DFT-PBEsol predicts that fluorine incorporated on the oxygen sublattice in fluorite PuO2 (site fraction 1/16) has a net spin moment of the cell of 33 μB and a largest spin moment on one atom of 3.782 μB.
PET-OMat-S (machine-learned potential) gives ordered Ge0.25Si0.75 (Pmmn) a volume of 21.1 Å³/atom.
DFT-r2SCAN predicts that the (100) surface of BaSr2RhO5 (Immm) (5.7 Å film) has a work function of 3.22 eV.
PBEsol+DMFT predicts that Zn2SnTiHf2N2 (Amm2) has a largest lasting moment of a d shell in the paramagnet of 0.139 μB, a largest instantaneous moment of a d shell of 1.510 μB and a mass enhancement of the quasiparticles of 1.077.
HSEsol gives strontium incorporated on the barium sublattice in AuBa2 (I4/mmm) (site fraction 1/18) a density of states within about 0.4 eV of the Fermi level of 0.754 states/eV per atom.
r2SCAN+rVV10 predicts that a neutral fluorine vacancy (site 5 of 6) in Zr2CuNaF11 (P-1) (supercell of 30 atoms) has a calculated widest gap near the Fermi level of 1.780 eV and a calculated gap between filled and empty levels of 0.000 eV.
mBEEF predicts that the (11-20) surface of InAlPSb (P3m1) (6.3 Å film) has an ionization energy of 5.42 eV.
r2SCAN+SOC gives a neutral indium vacancy (4-fold site) in Sn2PdAu3In3 (P3m1) (supercell of 36 atoms) a density of states within about 0.4 eV of the Fermi level of 0.359 states/eV per atom.